| Compound | Space group | Method | Excess enthalpy over a mechanical mixture of Fm3̄m Li₂S and Fm3̄m Li₂Se [meV/atom] |
|---|---|---|---|
| cubic ordered Li₂Se₀.₂₅S₀.₇₅ | Pm3̄m, No. 221 | r²SCAN | 5.111 |
| tetragonal ordered Li₂Se₀.₅S₀.₅ | P4/mmm, No. 123 | r²SCAN | 6.548 |